First-principles data

complex ion [Ru(NH3)3(H2O)4]⁴⁺ dissolved in water, capped trigonal prismatic, singlet; ωB97M-V/SMD//B3LYP-D4 with no outer waters; IAO net charge q(Ru): 1.48 e; average IAO charge per NH3 ligand: 0.48 e; mean net charge per inner-sphere water molecule in the intrinsic atomic orbital basis: 0.27 e; net atomic charge of the most positive H from IAO population analysis: 0.465 e